* CaSnAs2 (I-42d, tetragonal): DFT (PBEsol) lowest Γ-point phonon frequency excluding acoustic modes (imaginary reported as negative) 54.17 cm^-1